DFT results

amorphous Ge25As24Si10S41 was studied in r²SCAN+D3 (remark: a learned potential made the glass), where its formation energy equals -0.221 eV/atom.
Within r²SCAN+rVV10, a-SiCNH (atomic ratio Si:C:N:H = 52:11:27:10, mass density 2.604 g cm⁻³) (remark: a learned potential made the glass) is found to have a Young's modulus of 181 GPa, a mean bond length of 1.938 Å, a formation energy of -0.369 eV/atom and a pressure of -2.6 GPa.
Within r²SCAN with HSE06's shift, a-Ge–Sb–Te–Se (23 at.% Ge, 29 at.% Sb, 9 at.% Te and 39 at.% Se) (remark: a learned potential made the glass) is found to have a refractive index at 1550 nm of 4.042.
amorphous germanium-silicon-selenium (50 at.% Ge, 10 at.% Si and 40 at.% Se) was studied in r²SCAN+rVV10 (remark: a learned potential made the glass), where its density equals 4.552 g/cm³, its Young's modulus equals 42.1 GPa, its mean coordination equals 3.19, its mean bond length equals 2.438 Å and its formation energy equals -0.0834 eV/atom.
Within DFT-r2SCAN, amorphous Co78B11Mo11 (remark: a learned potential made the glass) is found to have a density of 8.860 g/cm³, a mean coordination of 12.4, a mean bond length of 2.488 Å and a formation energy of 0.124 eV/atom.
Within r²SCAN with HSE06's shift, a-Ta0.66Ti0.19Zr0.15Ox (remark: a learned potential made the glass) is found to have a theoretical Tauc gap of 4.51 eV and a refractive index at 633 nm of 2.145.
Within r²SCAN+rVV10, a-As–Te (38 at.% As and 62 at.% Te) (remark: a learned potential made the glass) is found to have a density of 5.448 g/cm³, a Young's modulus of 19.9 GPa, a mean coordination of 2.50, a mean bond length of 2.685 Å and a formation energy of 0.121 eV/atom.
Within DFT-r2SCAN, a-Mg0.65Si0.35Ox (remark: a learned potential made the glass) is found to have a formation energy of -2.914 eV/atom.